Calculated properties

Within r²SCAN, hexagonal Zr2Ta3Ru [P63/mmc, #194] is found to have a reflection dip wavelength λ_dip of 400 nm and a reflectance at the local minimum of the reflection spectrum of 46 %. monoclinic La6GeSb2S3 [C2/m, #12] was studied in r²SCAN+rVV10, where its mean imaginary part of the interband dielectric function from 800 to 2500 nm equals 4.5.